Formula & Space group & Theory & Formation energy [eV per atom] \\
\hline
LaCuOSe (lanthanum copper oxyselenide) & #129 & LAK & -2.2 \\